Computed values

We ran vdW-DF3-opt2 on SiSn (C2, No. 5) and found that its computed max. energy gap near EF is 0.235 eV and its computed occupied-unoccupied gap is 0.235 eV.
When substitutional Sb on the S site (site 2 of 4) in HfZr3S4Se4 (P1, No. 1) (site fraction 1/8) is calculated with r²SCAN+D3(BJ), the computed occupied-unoccupied gap is 0.000 eV.
When the (11-20) Ba2MgAu surface (R3m, No. 160) (film thickness 19.0 Å) is calculated with r²SCAN+SOC, the near-Fermi-level density of states (DOS, window half-width ≈ 0.2 eV) is 0.919 states/eV per atom.
When Ti8Co3Ni (C2/m) is calculated with HSE (remark: doubtful), the mixing energy relative to Ti2Co and Ti2Ni in the I4/mmm structure is -1.985 meV atom⁻¹.
We ran r²SCAN on neutral F at an interstitial site in VTaO4 (C2/m, No. 12) (supercell of 36 atoms) and found that its net μ_spin per cell is 11 μ_B and its maximum spin magnetic moment on a single atom is 1.561 μ_B.
When the (11-20) Co4PdNi surface (P-6m2, No. 187) (film thickness 3.8 Å) is calculated with EAM (force field), the surface energy is 2.09 J/m2.
When a neutral vacant Te site in a sheet of SiBiTe3 (supercell of 30 atoms) is calculated with HSE, the computed max. energy gap near EF is 1.485 eV and the computed occupied-unoccupied gap is 1.485 eV.
When Ti5Si (R32, No. 155) is calculated with GGA-PBEsol, the formation energy per atom is -0.33 eV atom⁻¹.
When neutral Li at an interstitial site in B1 gallium(III) phosphide (supercell of 32 atoms) is calculated with GGA-PBEsol, the near-Fermi-level density of states (DOS, window half-width ≈ 0.4 eV) is 0.415 states/eV per atom.
We ran WC on cobalt(II) chromate (Cmcm, No. 63) and found that its net spin moment is 0.12 μ_B/atom.
When the (001) surface of Ag3Te2 (P-421m) (20.5 Å film) is calculated with PET-OMAD-S (machine-learned potential), the surface energy is 0.27 J/m2.
We ran PET-OMat-S (machine-learned potential) on substitutional Ti on the Sc site (13-fold site) in Sc3Ge2 (R-3, No. 148) (site fraction 1/18) and found that its substitution energy is 0.50 eV.
We ran PET-OMat-S (machine-learned potential) on Y6P2As3Sb (C2/m, No. 12) and found that its Debye temperature from elastic wave velocities is 337.5 K.
When TaTiPtAl3 (P63mc, No. 186) is calculated with GGA-PBEsol, the optical reflectance for 589 nm light is 54.01 %, the index of refraction at 589 nm is 3.533, the Im(ñ) at 589 nm is 3.190, the index of refraction at 193 nm is 1.660 and the Im(ñ) at 193 nm is 2.600.
We ran PBEsol+DMFT on substitutional Sb on the Ge site (9-fold site) in FeCo2Ge2 (Pmma, No. 51) (with 25% antimony) and found that its largest persistent d-electron local moment in the paramagnet is 2.003 μ_B and its maximum equal-time d-shell moment is 2.398 μ_B.
We ran r²SCAN on Ba2Pb4HfO8 (I4/mmm, No. 139) and found that its electron effective mass m* is 0.44 m0.
When substitutional F on the S site (next to 1 Mg, 1 Sc and 2 Ti) in MgScTiS4 (Imma, No. 74) (with 6.25% fluorine) is calculated with GGA-PBEsol, the near-Fermi-level density of states (DOS, window half-width ≈ 0.4 eV) is 0.414 states/eV per atom, the spin polarization ratio near the Fermi energy is 16.49 %, the net μ_spin per cell is 2.763 μ_B and the maximum spin magnetic moment on a single atom is 0.601 μ_B.
We ran GGA-PBEsol on a neutral vacant Nb site (next to 8 Nb) in Ta7Nb9 (Pm-3m, No. 221) (supercell of 32 atoms) and found that its near-Fermi-level density of states (DOS, window half-width ≈ 0.4 eV) is 1.224 states/eV per atom.
When a neutral vacant Pd site in CaPdAu (C2/m, No. 12) (supercell of 36 atoms) is calculated with HSE, the near-Fermi-level density of states (DOS, window half-width ≈ 0.4 eV) is 0.290 states/eV per atom.
We ran r²SCAN+D3(BJ) on a nanosheet of CdPSe2S (C2/m, No. 12) (1 ML) and found that its E_vac − E_CBM is 3.95 eV.
When K2HTiF7 (P21/m, No. 11) is calculated with GGA-PBEsol, the computed max. energy gap near EF is 5.032 eV and the computed occupied-unoccupied gap is 5.032 eV.
When the (010) GaBiO4 surface (Cmmm, No. 65) (film thickness 10.1 Å) is calculated with PBEsol+D3, the E_vac − E_VBM is 7.53 eV.
We ran r²SCAN+SOC on the (100) surface of TaRu2Ge (I4/mmm) (10.3 Å film) and found that its work function is 4.55 eV.
When neutral interstitial Al in CoAl2 (P4/mmm, No. 123) (supercell of 24 atoms, under aluminum-rich conditions) is calculated with HSE (remark: doubtful: it includes the strain energy of another functional's geometry), the ΔEf is 1.41 eV.
When substitutional Ni on the Ga site in TlSe-type InGaTe2 (site fraction 1/8) is calculated with B3PW91, the maximum spin magnetic moment on a single atom is 0.949 μ_B.
When substitutional Te on the Sb site in InAlPSb (Cc, No. 9) (site fraction 1/8) is calculated with HSE, the computed max. energy gap near EF is 1.522 eV and the computed occupied-unoccupied gap is 0.000 eV.
We ran HISS on the (110) TiRuRhIn surface (F-43m, No. 216) (film thickness 6.6 Å) and found that its computed band-gap energy is 0.00 eV.
When V3Cr5 (P4/mmm) is calculated with r²SCAN, the near-Fermi-level density of states (DOS, window half-width ≈ 0.4 eV) is 0.700 states/eV per atom.
We ran HSE on the (110) Nb2MoCo surface (Fm-3m, No. 225) (film thickness 8.8 Å) and found that its near-Fermi-level density of states (DOS, window half-width ≈ 0.2 eV) is 0.533 states/eV per atom, its spin polarization ratio near the Fermi energy is 26.00 % and its maximum spin magnetic moment on a single atom is 1.891 μ_B.
When the (110) Mg3IrAu2 surface (P4/mmm, No. 123) (film thickness 11.0 Å) is calculated with HSE, the computed band-gap energy is 0.00 eV.
We ran r²SCAN+SOC on a neutral Ta vacancy (site 2 of 2) in HfTa4Nb2C7 (C2/m) (28-atom cell, from the pure elements) (remark: doubtful: it includes the strain energy of another functional's geometry) and found that its ΔEf is 4.42 eV.
When NbPdSi (P-62m, No. 189) is calculated with PET-OMat-S (machine-learned potential) (remark: without LO-TO splitting), the highest phonon wavenumber at q = 0 (without LO–TO splitting) is 348 cm⁻¹.